With scalar-relativistic Hartree-Fock, we obtain for an isolated neutral Hf–Tl atom pair (for the lowest-energy unrestricted determinant found) (remark: unlike r2SCAN's) a net number of unpaired spins (0.7 Å apart) of 5, a net number of unpaired spins (0.8 Å apart) of 5, a net number of unpaired spins (0.9 Å apart) of 5, a net number of unpaired spins (1 Å apart) of 5, a net number of unpaired spins (1.6 Å apart) of 5 and a net number of unpaired spins (1.8 Å apart) of 3.

With GGA-PBEsol, we obtain for Hf diffusion along the Σ11 [1-10] symmetric tilt boundary with a (113) boundary plane in fcc Ir (remark: the same calculation in r2SCAN missed its lab check) a migration barrier of the pair of substitutional Hf and a vacancy on Ir sites (along [1-10]) of 2.14 eV and a migration barrier of the pair of substitutional Hf and a vacancy on Ir sites (along [33-2]) of 3.16 eV.

With r²SCAN+rVV10, we obtain for the band of the O-H stretch of weakly hydrogen-bonded OH bonded to two Al and Mo (one mode per cell) at the reacting site before the step O-H* + (O)2MoF4* → (O)3MoF3* + HF (earlier: MoF6 binds at O-H and loses F as HF, then the grafted group loses F as HF to another O-H) on hydroxylated α-Al2O3(0001) with a bridging OH density of 15.3 nm⁻² (cell area 1.4 nm²) (remark: such values missed their lab check in r2SCAN+rVV10; rough for a hydrogen-bonded group) an anharmonic wavenumber (Morse estimate) of 3574 cm-1.

Calculations on the reaction MoO2I2* + Si* → MoO2I* + SiI* on the Mo(111) surface with harmonic transition-state theory on r²SCAN+rVV10//rev-vdW-DF2 (remark: the same calculation in rev-vdW-DF2 missed its lab check on barriers; a bond is so stretched that an adsorbate may be little more than its pieces; no saddle, and the path may rise further; a reactant or product has no intact minimum) yield a log10 of the forward rate constant in s⁻¹ (200 °C, per site at unit coverages) of -3.3, a log10 of the forward rate constant in s⁻¹ (300 °C, per site at unit coverages) of -0.6 and a log10 of the forward rate constant in s⁻¹ (400 °C, per site at unit coverages) of 1.3.

With r²SCAN+rVV10, we obtain for an uncharged 180° domain wall in an NbOI2-type monolayer of NbOFCl (F above, Cl below) (started within a pair of chains, two walls per 4 cells) (remark: not checked against measurements; the wall may be at a saddle, and functionals differ widely) a wall energy (negative if stripes are preferred) of -0.38 meV/Å, a wall width (from the steepest gradient between rows) of 2.8 Å and a peak polar displacement between the walls as a share of the uniform layer's of 1.02.

With r²SCAN, we obtain for Ca at the Cu(111)/TiN(111) coincidence interface with N-terminated TiN (one solute per 0.66 nm² of interface, lattice-matched at 4:3 surface cells with a 30° twist, mismatch strain of -2.4% and -2.4% taken up by TiN) (remark: this method missed its lab check; an idealized interface, with no sites tried inside the TiN; may depend strongly on the coverage; the two sides sheared, so it depends on the coverage) a Rice-Wang change in the work of separation per solute atom (negative if embrittling) (solute on the TiN fracture surface) of -3.89 eV and a change in the work of separation per area (solute on the TiN fracture surface) of -0.94 J/m².

With r²SCAN, we obtain for an H that isn't a hydroxyl's at an O vacancy holding one H (charge 0; with one electron trapped on metals) in amorphous ternary oxide containing gallium and zinc in a mole ratio of 5 to 1 (remark: not checked against measurements; a learned potential made the glass; such forms are almost never the stable ones; some sites may ionize in a larger cell; some sites aren't minima in HSE06) an isotropic ¹H hyperfine coupling (mean over the 8 sites where it's bonded to 1 Ga and 1 Zn) of 106 MHz.

With PBEsol ΔSCF on r²SCAN+rVV10 geometries, we obtain for an O atom (in OH; bonded to H, and to 2 La of the surface; accepting an H bond from O) of reacted H2O2 (split into 2 × OH (on La)) on bare hexagonal La2O3(0001) (coverage 0.83 per nm²) (remark: its lab check passed, but had no case like this; the substrate's O line converged slowly; other products may be lower; a little less sure, as it converged slowly) a core-level O 1s binding-energy shift (relative to the substrate's own line) of 1.83 eV.

With transition-state theory with Eckart tunneling on PBE0-D3(BJ)//ωB97X-D3(BJ), we obtain for the gas-phase oxidative addition TaHCp2 + CH4 → TaH2(CH3)Cp2 (remark: the same calculation in ωB97M-V missed its lab check on rates; needs a change of spin, so may be far slower; may be far slower at low pressure; strong spin-orbit coupling is left out) a log10 of the rate constant in cm³ molecule⁻¹ s⁻¹ (100 °C, singlet path, high-pressure limit) of -17.8, a log10 of the rate constant in cm³ molecule⁻¹ s⁻¹ (200 °C, singlet path, high-pressure limit) of -17.0, a log10 of the rate constant in cm³ molecule⁻¹ s⁻¹ (300 °C, singlet path, high-pressure limit) of -16.5 and a log10 of the rate constant in cm³ molecule⁻¹ s⁻¹ (400 °C, singlet path, high-pressure limit) of -16.0.

With r²SCAN, we obtain for Hf on Al's site next to O on N's site in wurtzite AlN (space group P63mc) (charge -2, atom: Al with 1 O at 1.88 Å and 3 N at 1.95 to 1.97 Å, 1.9 Å from the defect) a Bader charge of Al (ground state) of 2.12 e and a change in the Bader charge of Al (from the perfect crystal) of -0.28 e.

Calculations on Ag incorporated on the Pb sublattice in rhombohedral ordered PbZr0.5Ti0.5O3 (space group R3m) (Wyckoff 3a site, 9-fold coordinated by O, mean neighbour distance 2.77 Å) with HSE (remark: less sure for a partly filled d or f shell; a charge may not be stable; the host's gap is unsure) yield a transition level above valence band (+1/-1) of 0.64 eV, a transition level below conduction band (+1/-1) of 3.28 eV, a transition level above valence band (-1/-2) of 3.31 eV and a transition level below conduction band (-1/-2) of 0.61 eV.

Calculations on Mn on Ga's site next to P on N's site in wurtzite GaN (space group P63mc) (charge +1, spin 3/2, about Cs symmetry, nucleus: Ga with 4 N at 1.93 to 1.98 Å, 3.28 Å from the atom with the most spin, mean of 2 alike) with HSE yield a quadrupole coupling eQVzz/h of ⁶⁹Ga of 10.5 MHz, a field-gradient asymmetry η of 0.59, a net spin on the atom (in its Voronoi cell) of 0.010 electrons, a net s spin on the atom (in its PAW sphere) of 0.005 electrons and a net p spin on the atom (in its PAW sphere) of 0.007 electrons.

With ωB97M-V//PBE0-D3(BJ), we obtain for the gas-phase reaction IrH(PF3)4 → IrH(PF3)3 + PF3 (remark: not checked against measurements) a Gibbs energy of reaction at 700 K and 1 bar of 27 kJ/mol.

Calculations on a Br atom (bonded to 2 Ti of the surface) of adsorbed atomic Br on bare C54-TiSi2(001) (coverage 0.64 per nm²) with r²SCAN on r²SCAN+rVV10 geometries (remark: the thin slab distorts; the surface is metastable, as it has a lower form; includes a rearrangement of the slab; a bond of the surface opens) yield a Bader charge of Br (ground state) of -0.65 e, a Bader charge of Br (with the core hole, counting its charge) of -0.05 e and an adsorbate's gain of Bader electrons with the core hole (which overstates the charge transfer) of 0.40.

With HSE06 on r²SCAN geometries, we obtain for an excess Mo atom in BPSG with B:P:Si = 3:2:14 (charge state q = +1, electron chemical potential at midgap, average over the cells' most stable sites) (remark: not checked against measurements; the glass is a bond-switching model) a solution energy (against a free Mo atom) of -2.14 eV.

Calculations on Ge diffusion along the Σ11 (113)[1-10] symmetric tilt grain boundary in fcc Rh with GGA-PBEsol (remark: the same calculation in r2SCAN missed its lab check) yield a migration barrier of the pair of substitutional Ge and a vacancy on Rh sites (along [1-10]) of 1.13 eV, a migration barrier of the pair of substitutional Ge and a vacancy on Rh sites (along [33-2]) of 1.75 eV, a migration barrier of the Ge interstitial or interstitialcy (along [1-10]) of 2.13 eV and a migration barrier of the Ge interstitial or interstitialcy (along [33-2]) of 2.13 eV.

With r²SCAN, we obtain for GaN (P63mc) with Zr on 2.78% of the Ga sites (1.2×10²¹ cm⁻³) (periodic array of neutral dopants, at the undoped r2SCAN lattice, no spin-orbit coupling) (remark: not checked against measurements) a mean energy of the Zr d level in the conduction band (above the valence band edge) of 4.26 eV, a bottom of the Zr d level in the conduction band (above the valence band edge) of 3.96 eV, a top of the Zr d level in the conduction band (above the valence band edge) of 4.93 eV, a filling of the Zr d level in the conduction band of 0.0 % and a share on Zr of the Zr d level in the conduction band of 55 %.

Calculations on a surface Zr atom (bonded to 6 O, and to Cl of the adsorbate; 1.6 Å below the adsorbate-free surface's top heavy atom; one of 2 alike) beside intact adsorbed BCl3 on ZrO2(-111) (monoclinic, hydroxylated, bridging OH at 4.5 nm⁻²) (surface concentration Γ = 0.75 nm⁻²) with PBEsol ΔSCF on r²SCAN+rVV10 geometries (remark: its lab check passed, but had no case like this; its calibration, in a metal, may not carry over; a bond of the surface opens; less sure for a transition metal in a compound) yield a core-level Zr 3d5/2 binding energy (from the vacuum level of the adsorbate-free surface, calibrated to one measured line) of 185.97 eV.

Calculations on an O dangling bond (backed by two Hf) with F in place of the O near the interface of amorphous HfO2 on monolayer WS2 (d_int = 1.4 Å (in a-HfO2, from interface #2)) with HSE06+D3(BJ) (remark: one site in one model) yield a net spin moment (charge state 0) of 0.00 μB, a length of the F atom's shortest bond, to Hf (charge state 0) of 2.056 Å and an intrinsic atomic orbital (IAO) charge of the F atom (charge state 0) of -0.53 e.

Calculations on an F atom (bonded to Ru of the surface; one of 3 alike) of reacted ClF3 (split into Cl (on Ru) and 3 × F (on Ru)) on Ru(0001), with a quarter layer of O in hcp hollows (2×2) (coverage 0.99 per nm²) with r²SCAN ΔSCF on r²SCAN+rVV10 geometries (remark: not checked against measurements; other products may be lower) yield a core-level F 1s binding-energy shift (relative to F bonded to Cl in gaseous ClF3, a mean over 3 such atoms, after adding the adsorbate-free surface's work function) of -5.98 eV, an initial-state part of the F 1s shift (relative to F bonded to Cl in gaseous ClF3, a mean over 3 such atoms, after adding the adsorbate-free surface's work function) of -2.59 eV and a final-state (screening) part of the F 1s shift (relative to F bonded to Cl in gaseous ClF3, a mean over 3 such atoms, after adding the adsorbate-free surface's work function) of -3.39 eV.

With rev-vdW-DF2, we obtain for an ordered monolayer of the alkene C9H10 (Si-H* + R-CH=CH2 → Si-CH2CH2R*, R = benzyl) on Si(111):H (1 H per topmost Si) (grafting density 3.91 molecules/nm², 2 per simulation cell) (remark: this kind of calculation missed its lab check; such tilts were far too large) a mean tilt of the tails from the surface normal of 54 degrees.

With optB88-vdW//rev-vdW-DF2, we obtain for the reaction ScBr3* → ScBr2* + Br* on Al/Sc-terminated Al3Sc(111) precovered with 3.4 CH3CH(CH2)CH3 per nm² (1.16 nm² cell) (remark: the same calculation in rev-vdW-DF2 missed its lab check on clean surfaces' barriers; the layer rearranges into a higher form than its reference, and a lower one may exist; the barrier may be too high, as the path starts above the reactants' lowest state; the saddle has no imaginary mode on a rigid slab) an activation barrier from the adsorbed reactant of 0.60 eV.

Calculations on a Cr atom (in C5CrO5; bonded to 5 C, and to O of the surface) of the adsorbed product of the step Cr(CO)6 → Cr(CO)5* + CO on hydroxylated monoclinic HfO2(-111), with 2.3 terminal OH and 2.3 bridging OH per nm² (coverage 0.76 per nm²) with r²SCAN ΔSCF on r²SCAN+rVV10 geometries (remark: not checked against measurements; the product may have lower forms; less sure for a transition metal in a compound) yield a core-level Cr 2p3/2 binding-energy shift (relative to Cr bonded to 6 C in gaseous Cr(CO)6) of -1.32 eV, an initial-state part of the Cr 2p3/2 shift (relative to Cr bonded to 6 C in gaseous Cr(CO)6) of -0.32 eV and a final-state (screening) part of the Cr 2p3/2 shift (relative to Cr bonded to 6 C in gaseous Cr(CO)6) of -1.00 eV.

Calculations on a gain peak (mostly the O-H stretch of OH bonded to Si) in the infrared difference spectrum (after less before, reacting groups only, field normal to the surface, 20 cm-1 line width) of the step O-HfCl3* + iPrOH → O-HfCl2(OiPr)* + HCl (earlier: HfCl4 binds at O-H and loses Cl as HCl) on hydroxylated (101) face of α-cristobalite SiO2 with 4.9 OH nm⁻² present as single silanols (cell area 1.6 nm²) with r²SCAN+rVV10 (remark: such values missed their lab check in r2SCAN+rVV10; the product may have lower forms) yield a harmonic wavenumber of 3802 cm-1.